Compound; Space group; Method; Result
tetragonal Au5Mg4Sb; P4/mmm; r2SCAN meta-GGA; "bare plasma frequency ωpl 6.26 eV; Fermi velocity vF (rms) 10.2 ×10⁵ m/s; ρ0λ product 13.4 ×10⁻¹⁶ Ω m²; ωp,min 4.99 eV; largest principal value of ωp 6.80 eV; ρλ product along the best axis 11.5 ×10⁻¹⁶ Ω m²"
trigonal Mn3Si2Te6; P-31c; r²SCAN+rVV10; "in-plane electron effective mass m*ab 0.55 m0; conduction-band effective mass along c 2.4 m0"